When Ga incorporated on the Ge sublattice in krieselite (Al2GeO4F2) is calculated with DD-RSH-CAM (remark: further charges may be stable), the acceptor ionization energy (1-/0) is 3.34 eV and the transition level ε(1-/0) measured down from the CBM is 5.79 eV.
We ran r²SCAN with HSE06 band edges on F incorporated on the O sublattice in Na2Ba2UO2S4 in #2 and found that its transition level ε(0/1+) measured from the VBM is 0.89 eV and its donor ionization energy (0/1+) is 1.66 eV.
When P on Si's site in AgCuCdSiTe4 in I-4 is calculated with r²SCAN+rVV10 with HSE06 band edges, the transition level ε(0/1+) measured from the VBM is 0.58 eV, the donor ionization energy (0/1+) is 0.58 eV, the acceptor ionization energy (1-/0) is 0.97 eV and the transition level ε(1-/0) measured down from the CBM is 0.20 eV.
When an oxygen divacancy (Vac_O–Vac_O) in wurtzite ZnO in #186 is calculated with PBE0, the transition level ε(0/2+) measured from the VBM is 2.16 eV.
We ran r²SCAN with HSE06 band edges on La on Sr's site in Ba4SrO5 in I4/m and found that its transition level ε(0/1+) measured from the VBM is 3.49 eV and its donor ionization energy (0/1+) is 0.00 eV.
We ran HSE06 hybrid DFT on Si vacancy in orthorhombic Ba2SiO4 in Pnma (remark: further charges may be stable) and found that its transition level ε(2+/3+) measured from the VBM is 0.44 eV, its transition level ε(2+/3+) measured down from the CBM is 5.98 eV, its transition level ε(1+/2+) measured from the VBM is 1.73 eV, its transition level ε(1+/2+) measured down from the CBM is 4.69 eV, its transition level ε(0/1+) measured from the VBM is 1.97 eV and its donor ionization energy (0/1+) is 4.45 eV.
We ran HSE06 hybrid DFT on the Si self-interstitial in clinopyroxene ZnSiO3 in #15 and found that its transition level ε(2+/4+) measured from the VBM is 3.08 eV and its transition level ε(2+/4+) measured down from the CBM is 2.46 eV.
We ran HSE06 hybrid DFT on a H interstitial defect in alpha-La2W2O9 and found that its transition level ε(0/1+) measured from the VBM is 3.94 eV, its donor ionization energy (0/1+) is 0.55 eV, its acceptor ionization energy (1-/0) is 4.06 eV and its transition level ε(1-/0) measured down from the CBM is 0.43 eV.